tetragonal ordered Ba<sub>0.5</sub>Sr<sub>2.5</sub>Mg<sub>2</sub> (P4/mmm), neutral strontium vacancy (site 1 of 3), 40 atoms per supercell, pure elements as reference
functional: TM
remark: doubtful: it includes the strain energy of another functional's geometry
defect formation energy: 1.75 eV

hexagonal SrRh<sub>6</sub>GeAs<sub>3</sub> (P-6m2), neutral germanium-on-arsenic antisite, 33 atoms per supercell, pure elements as reference
functional: GGA-PBEsol
defect formation energy: -0.08 eV

Fe2PdAl2B2 (Cmmm), neutral Fe-on-Al antisite, 35-atom cell, from the pure elements
functional: MACE-MPA-0 (machine-learned potential)
defect formation energy: 0.82 eV

trigonal Zr<sub>3</sub>PtCu<sub>2</sub>Al<sub>3</sub> intermetallic (P31m), neutral platinum-on-aluminum antisite, 27 atoms per supercell, pure elements as reference
functional: r²SCAN+SOC
defect formation energy: 0.11 eV

tetragonal Hf<sub>2</sub>Pt<sub>9</sub>Bi intermetallic (P4/mmm), neutral platinum vacancy (site 3 of 4), 24 atoms per supercell, pure elements as reference
functional: GGA-PBEsol
defect formation energy: 2.18 eV

tetragonal Na<sub>2</sub>AgAsS<sub>4</sub> (I-4), neutral sulfur-on-silver antisite, 32 atoms per supercell, pure elements as reference
functional: r²SCAN
defect formation energy: 1.38 eV

cubic lanthanum scandium oxide La<sub>3</sub>ScO (Pm-3m), neutral lanthanum vacancy, 35 atoms per supercell, pure elements as reference
functional: HSE06
remark: doubtful: it includes the strain energy of another functional's geometry
defect formation energy: 2.25 eV

Zr3AlO (Cmcm), neutral Al vacancy, 30-atom cell, from the pure elements
functional: MACE-MPA-0 (machine-learned potential)
defect formation energy: 2.55 eV

tetragonal ScNbPd<sub>6</sub> intermetallic (P4/mmm), neutral niobium-on-scandium antisite, 32 atoms per supercell, pure elements as reference
functional: rMS-RPBEl
remark: doubtful: it includes the strain energy of another functional's geometry
defect formation energy: 2.78 eV

cubic yttrium palladium selenide YPd<sub>3</sub>Se<sub>4</sub> (Pm-3n), neutral palladium-on-selenium antisite, 32 atoms per supercell, pure elements as reference
functional: r²SCAN-L
remark: doubtful: it includes the strain energy of another functional's geometry
defect formation energy: 2.07 eV

orthorhombic In<sub>7</sub>NP<sub>6</sub> (Imm2), neutral indium vacancy (site 3 of 4), 28 atoms per supercell, pure elements as reference
functional: GGA-PBEsol
remark: doubtful
defect formation energy: 4.46 eV

trigonal ordered Sn<sub>0.0625</sub>Si<sub>0.9375</sub> (P3m1), neutral silicon vacancy (site 8 of 15), 64-atom supercell, Sn-rich conditions
functional: r²SCAN
remark: doubtful: the cells may differ in a second way, such as a distortion that only some of them made, so their differences needn't come from the stated change
defect formation energy: 3.50 eV

rhombohedral cobalt nickel oxide Co<sub>3</sub>NiO<sub>8</sub> (R-3m), neutral nickel-on-cobalt antisite, 24 atoms per supercell, pure elements as reference
functional: HSE06
remark: doubtful: it includes the strain energy of another functional's geometry
defect formation energy: 0.53 eV

rhombohedral ordered GaP<sub>0.625</sub>Sb<sub>0.375</sub> (R3), neutral phosphorus-on-antimony antisite, 32 atoms per supercell, pure elements as reference
functional: SOGGA
remark: doubtful: it includes the strain energy of another functional's geometry
defect formation energy: -0.39 eV

orthorhombic Ti<sub>3</sub>Pt<sub>2</sub>PdZn<sub>2</sub>Al (Amm2), neutral platinum vacancy, 27 atoms per supercell, pure elements as reference
functional: r²SCAN
defect formation energy: 3.84 eV

cubic Ir<sub>7</sub>Ga intermetallic (Fm-3m), neutral iridium-on-gallium antisite, 32-atom supercell, Ga-rich conditions
functional: HSE06
remark: doubtful: it includes the strain energy of another functional's geometry
defect formation energy: 1.05 eV

monoclinic strontium scandium titanium oxide Sr<sub>2</sub>ScTiO<sub>6</sub> (C2/m), neutral oxygen interstitial, 30 atoms per supercell, pure elements as reference
functional: WC
remark: doubtful: it includes the strain energy of another functional's geometry
defect formation energy: 0.39 eV

tetragonal yttrium scandium oxide Y<sub>2</sub>Sc<sub>2</sub>O (P4/mmm), neutral scandium-on-yttrium antisite, 30 atoms per supercell, pure elements as reference
functional: HSE06
remark: doubtful: it includes the strain energy of another functional's geometry
defect formation energy: 0.32 eV

triclinic As<sub>2</sub>OS<sub>2</sub> (P1), neutral arsenic interstitial, 30 atoms per supercell, pure elements as reference
functional: rVV10
defect formation energy: 1.68 eV

monoclinic ordered Cd<sub>0.2</sub>Hg<sub>0.2</sub>Zn<sub>0.6</sub>Te (Cm), neutral tellurium vacancy (site 2 of 5), 30 atoms per supercell, pure elements as reference
functional: HSE06
remark: doubtful: the cell, or its vacuum, may be too small for this result
defect formation energy: 2.05 eV

cubic ScIrBi intermetallic (F-43m), neutral iridium vacancy, 24 atoms per supercell, pure elements as reference
functional: MACE-MPA-0 (machine-learned potential)
defect formation energy: 0.42 eV

As2Te5 (C2/m), neutral As vacancy, 35-atom cell, As-rich
functional: r²SCAN+D3(BJ)
defect formation energy: 0.97 eV

orthorhombic barium gold silicide Ba<sub>2</sub>Au<sub>3</sub>Si (Pmm2), neutral gold vacancy (next to 2 Si), 24 atoms per supercell, pure elements as reference
functional: HSE06
remark: doubtful: it includes the strain energy of another functional's geometry
defect formation energy: 1.64 eV

Ta3NbW4 (Pmmm), neutral Ta vacancy (site 2 of 2), 32-atom cell, from the pure elements
functional: rSCAN
remark: doubtful: it includes the strain energy of another functional's geometry
defect formation energy: 5.19 eV

monoclinic lanthanum gallium selenide LaGaSe<sub>2</sub> (C2), neutral lanthanum vacancy, 32 atoms per supercell, pure elements as reference
functional: optPBE-vdW
remark: doubtful: it includes the strain energy of another functional's geometry
defect formation energy: 5.64 eV

tetragonal sodium cadmium gallium oxide NaCd<sub>2</sub>GaO<sub>4</sub> (I-42m), neutral sodium vacancy, 40 atoms per supercell, pure elements as reference
functional: HSE06
remark: doubtful: it includes the strain energy of another functional's geometry
defect formation energy: 4.96 eV

orthorhombic Rb<sub>2</sub>PdF<sub>3</sub>Cl (Amm2), neutral palladium interstitial, 28 atoms per supercell, pure elements as reference
functional: HSE06
remark: doubtful: it includes the strain energy of another functional's geometry
defect formation energy: 1.51 eV

trigonal Ba<sub>2</sub>H<sub>3</sub>I (P-3m1), neutral fluorine interstitial defect, 24 atoms per supercell, pure elements as reference
functional: GGA-PBEsol
defect formation energy: -2.72 eV

CrIr2Zn (P4/mmm), neutral H interstitial, 32-atom cell, from the pure elements
functional: GAM
remark: doubtful: it includes the strain energy of another functional's geometry
defect formation energy: 0.45 eV

triclinic tantalum tin selenide Ta<sub>2</sub>Sn<sub>3</sub>Se<sub>10</sub> (P-1), neutral selenium-on-tin antisite (site 2 of 2), 30 atoms per supercell, pure elements as reference
functional: PET-MAD-S 1.6 (machine-learned potential)
remark: doubtful: it includes the strain energy of another functional's geometry
defect formation energy: 1.82 eV

Ga7P3As4 (Imm2), neutral As vacancy (site 1 of 4), 28-atom cell, from the pure elements
functional: GGA-PBEsol
defect formation energy: 3.00 eV

InAl2As3 (P1), neutral In vacancy (site 2 of 2), 24-atom cell, from the pure elements
functional: GGA-PBEsol
defect formation energy: 3.09 eV